bare Cu(111) versus β-Si3N4(0001) with 6.0 Si-H and 6.0 NH per nm², initial uptake of (cyclopentadienyl)tris(dimethylamido)hafnium with no inhibitor, precursor at 10 Pa by transition-state theory on optB88-vdW//r2SCAN+rVV10 (no better than guessing on published processes) (remark: r2SCAN+rVV10 missed its lab check on sticking probabilities; first steps on ideal surfaces, not a film's selectivity; this approach missed its lab check on selectivity; uptake on Cu(111) may be too high) => log10(r(Cu(111))/r(H-terminated Si3N4)) at 150 °C 19.0, log10(r(Cu(111))/r(H-terminated Si3N4)) at 250 °C 16.5, log10(r(Cu(111))/r(H-terminated Si3N4)) at 350 °C 14.4